(001)-oriented Rh3Sc2Ge5 surface (No. 15) by DFT (r2SCAN) → work function 4.4 eV